DFT results

We ran LAK on r2SCAN geometries on an O atom (bonded to 2 In and 2 Ga; 3.58 Å from the defect) at an O vacancy (charge 0; the missing O was bonded to 3 In and 1 Ga; nearest metals Ga at 1.5 Å, In at 2.0 Å, In at 2.4 Å, In at 2.5 Å and Ga at 3.5 Å) in amorphous In-Ga-O with In:Ga = 1:1 (remark: such values missed their lab check; a learned potential made the glass) and found that its ¹⁷O quadrupole coupling C_Q (eQV_zz/h) is -1.81 MHz.
We ran DFT (r2SCAN) on an O atom (bonded to 2 In and 1 Zn at 1.90 to 2.10 Å) in amorphous In-Zn oxide (In:Zn = 5:1) (defect-free, quenched sample 7) (remark: such values missed their lab check; a learned potential made the glass) and found that its ¹⁷O quadrupole coupling C_Q (eQV_zz/h) is 5.82 MHz and its η (EFG) is 0.18.
We ran LAK on r2SCAN geometries on an O atom (bonded to 3 Ga; 2.57 Å from the defect) at interstitial H (charge +1; as a hydroxyl; nearest metals Ga at 2.5 Å, Ga at 2.5 Å, Ga at 2.6 Å, Ga at 2.8 Å and Ga at 2.8 Å) in non-crystalline Ga₂O₃ (remark: such values missed their lab check; a learned potential made the glass) and found that its ¹⁷O quadrupole coupling C_Q (eQV_zz/h) is 5.63 MHz.
When an O atom (bonded to 1 Ga and 2 Zn; 3.45 Å from the defect) at an O vacancy (charge +2; the missing O was bonded to 2 Ga and 2 Zn; nearest metals Ga at 2.1 Å, Ga at 2.3 Å, Zn at 2.4 Å, Zn at 2.7 Å and Ga at 3.6 Å) in amorphous Ga-Zn-O with Ga:Zn = 2:1 is calculated with LAK on r2SCAN geometries (remark: such values missed their lab check; a learned potential made the glass), the ¹⁷O quadrupole coupling C_Q (eQV_zz/h) is 4.68 MHz.
When an O atom (bonded to 2 In and 2 Zn; 3.18 Å from the defect) at interstitial H (charge +1; as a hydroxyl; nearest metals Zn at 2.2 Å, Zn at 2.4 Å, Zn at 2.5 Å, Zn at 2.6 Å and Zn at 3.0 Å) in amorphous In-Zn-O with In:Zn = 1:5 is calculated with LAK on r2SCAN geometries (remark: such values missed their lab check; a learned potential made the glass; includes a lasting rearrangement of the glass), the ¹⁷O quadrupole coupling C_Q (eQV_zz/h) is 2.34 MHz.
When an O atom (bonded to 4 In; 3.52 Å from the defect) at an O vacancy (charge +2; the missing O was bonded to 1 In and 2 Ga; nearest metals Ga at 2.1 Å, Ga at 2.4 Å, Ga at 2.8 Å, In at 3.2 Å and Ga at 3.4 Å) in amorphous In-Ga-O with In:Ga = 1:2 is calculated with DFT (r2SCAN) (remark: such values missed their lab check; a learned potential made the glass; includes a lasting rearrangement of the glass), the ¹⁷O quadrupole coupling C_Q (eQV_zz/h) is 2.40 MHz and the η (EFG) is 0.79.
When an O atom (bonded to 2 Ga and 1 Zn; 3.98 Å from the defect) at an O vacancy (charge +2; the missing O was bonded to 1 Ga and 3 Zn; nearest metals Ga at 2.1 Å, Zn at 2.2 Å, Zn at 2.3 Å, Zn at 2.4 Å and Zn at 3.7 Å) in amorphous Ga-Zn-O with Ga:Zn = 1:1 is calculated with HSE06 on r2SCAN geometries (remark: such values missed their lab check; a learned potential made the glass), the ¹⁷O quadrupole coupling C_Q (eQV_zz/h) is 5.53 MHz.
When an O atom (bonded to 1 In and 2 Ga at 1.89 to 2.18 Å) in amorphous In-Ga oxide (In:Ga = 1:5) (defect-free, quenched sample 4) is calculated with DFT (r2SCAN) (remark: such values missed their lab check; a learned potential made the glass), the ¹⁷O quadrupole coupling C_Q (eQV_zz/h) is 5.08 MHz and the η (EFG) is 0.59.
When an O atom (bonded to 2 Ga and 2 Zn at 1.88 to 2.09 Å) in amorphous Ga-Zn oxide (Ga:Zn = 5:1) (defect-free, quenched sample 3) is calculated with DFT (r2SCAN) (remark: such values missed their lab check; a learned potential made the glass), the ¹⁷O quadrupole coupling C_Q (eQV_zz/h) is 2.00 MHz and the η (EFG) is 0.69.
When an O atom (bonded to 1 Ga and 2 Zn; 2.79 Å from the defect) at an O vacancy holding two H (charge +2; as one H on metal and a hydroxyl; the missing O was bonded to 1 Ga and 3 Zn; nearest metals Ga at 1.7 Å, Zn at 2.1 Å, Zn at 2.1 Å, Zn at 2.3 Å and Zn at 3.4 Å) in amorphous Ga-Zn-O with Ga:Zn = 1:5 is calculated with HSE06 on r2SCAN geometries (remark: such values missed their lab check; a learned potential made the glass), the ¹⁷O quadrupole coupling C_Q (eQV_zz/h) is 4.88 MHz.
When an O atom (bonded to 2 In and 2 Zn; 3.12 Å from the defect) at an O vacancy with one H 3.7 Å away (charge -1; as H on metal; the missing O was bonded to 1 In and 2 Zn; the metals nearest to the vacant site are Zn at 1.7 Å, In at 1.8 Å, Zn at 1.8 Å, Zn at 3.0 Å and In at 3.4 Å) in amorphous In-Zn oxide (In:Zn = 2:1) is calculated with HSE06 on r2SCAN geometries (remark: such values missed their lab check; a learned potential made the glass; it may ionize in a larger cell; metals trap two of the electrons, and in HSE06 such forms are almost never as stable as charge +1), the ¹⁷O quadrupole coupling C_Q (eQV_zz/h) is -1.85 MHz.
We ran DFT (r2SCAN) on an O atom (bonded to 3 In and 1 Zn; 3.69 Å from the defect) at interstitial H (charge -1; as a hydroxyl; nearest metals Zn at 2.5 Å, In at 2.6 Å, In at 2.8 Å, Zn at 2.8 Å and In at 3.5 Å) in amorphous In-Zn-O with In:Zn = 1:1 (remark: such values missed their lab check; a learned potential made the glass; it may ionize in a larger cell; metals trap two of the electrons, and in HSE06 such forms are almost never as stable as charge +1; includes a lasting rearrangement of the glass) and found that its ¹⁷O quadrupole coupling C_Q (eQV_zz/h) is 2.90 MHz and its η (EFG) is 0.89.
We ran LAK on r2SCAN geometries on an O atom (bonded to 3 In and 1 Ga; 2.75 Å from the defect) at an O vacancy holding one H (charge -1; as H on metal; the missing O was bonded to 1 In and 2 Ga; nearest metals In at 1.5 Å, Ga at 2.1 Å, Ga at 2.1 Å, In at 3.2 Å and Ga at 3.4 Å) in amorphous In-Ga-O with In:Ga = 2:1 (remark: such values missed their lab check; a learned potential made the glass; the structure isn't a minimum in HSE06; it may ionize in a larger cell; metals trap two of the electrons, and in HSE06 such forms are almost never as stable as charge +1) and found that its ¹⁷O quadrupole coupling C_Q (eQV_zz/h) is 4.76 MHz.
We ran HSE06 on r2SCAN geometries on an O atom (bonded to 2 Ga and 2 Zn; to 2 Ga and 1 Zn without the defect; 2.37 Å from the defect) at interstitial H (charge -1; as a hydroxyl; nearest metals In at 2.3 Å, Ga at 2.5 Å, Ga at 2.6 Å, Ga at 2.7 Å and Zn at 3.0 Å) in amorphous In-Ga-Zn oxide (In:Ga:Zn = 2:3:1) (remark: such values missed their lab check; a learned potential made the glass; metals trap two of the electrons, and in HSE06 such forms are almost never as stable as charge +1; includes a lasting rearrangement of the glass; the sign means little, as η is near 1) and found that its ¹⁷O quadrupole coupling C_Q (eQV_zz/h) is 3.46 MHz.
We ran HSE06 on r2SCAN geometries on an O atom (bonded to 2 In and 2 Zn; 2.47 Å from the defect) at interstitial H (charge -1; as H on metal; nearest metals Zn at 1.6 Å, In at 1.9 Å, Zn at 2.1 Å, Zn at 2.6 Å and Zn at 3.2 Å) in amorphous In-Zn-O with In:Zn = 1:2 (remark: such values missed their lab check; a learned potential made the glass; usually not the lowest form at this charge; the sign means little, as η is near 1) and found that its ¹⁷O quadrupole coupling C_Q (eQV_zz/h) is -1.39 MHz.
We ran DFT (r2SCAN) on an O atom (bonded to 2 In and 1 Zn; 3.50 Å from the defect) at interstitial H (charge -1; as a hydroxyl; nearest metals Zn at 2.2 Å, Zn at 2.4 Å, Zn at 2.5 Å, In at 3.0 Å and In at 3.1 Å) in amorphous InGaZnO_x (In/Ga/Zn molar ratio 3/2/1) (remark: such values missed their lab check; a learned potential made the glass; the structure isn't a minimum in HSE06; it may ionize in a larger cell; metals trap two of the electrons, and in HSE06 such forms are almost never as stable as charge +1) and found that its ¹⁷O quadrupole coupling C_Q (eQV_zz/h) is 5.39 MHz and its η (EFG) is 0.28.
When an O atom (bonded to 4 In; 3.12 Å from the defect) at interstitial H (charge -1; as a hydroxyl; nearest metals Zn at 2.4 Å, In at 2.5 Å, Zn at 2.7 Å, In at 2.8 Å and In at 3.0 Å) in amorphous InGaZnO_x (In/Ga/Zn molar ratio 4/1/1) is calculated with HSE06 on r2SCAN geometries (remark: such values missed their lab check; a learned potential made the glass; it may ionize in a larger cell; metals trap two of the electrons, and in HSE06 such forms are almost never as stable as charge +1; the sign means little, as η is near 1), the ¹⁷O quadrupole coupling C_Q (eQV_zz/h) is 1.93 MHz.